Calculated properties

We ran sX-LDA on BaSeAsPO8 in Cm (remark: doubtful: it includes the strain energy of another functional's geometry) and found that its ΔH_mix relative to BaSeP2O8 (C2/m) and BaSeAs2O8 (C2/m) is 1.029 meV/atom.